[r²SCAN] Sn2CSi (P-6m2, hexagonal): formation enthalpy = 0.67 eV atom⁻¹
[WC] CoAg4Sn (C2/m, monoclinic) (remark: doubtful: it includes the strain energy of another functional's geometry): formation enthalpy = 0.22 eV atom⁻¹
[r²SCAN+SOC] V4GaSnC2 (P-6m2, hexagonal): formation enthalpy = -0.49 eV atom⁻¹
[r²SCAN+SOC] HgZn3S4 (R3m, rhombohedral): formation enthalpy = -0.79 eV atom⁻¹
[r²SCAN] Ba3SiSe5 (I4/mcm, tetragonal): formation enthalpy = -1.83 eV atom⁻¹
[BEEF-vdW] LaRh2Pt3 (Cmmm, orthorhombic): formation enthalpy = -0.62 eV atom⁻¹
[HSE06] HfZrNi4Cu6 (Immm): formation enthalpy = -0.11 eV atom⁻¹
[r²SCAN+rVV10] In2Ga2AlP5 (I-4m2, tetragonal): formation enthalpy = -0.47 eV atom⁻¹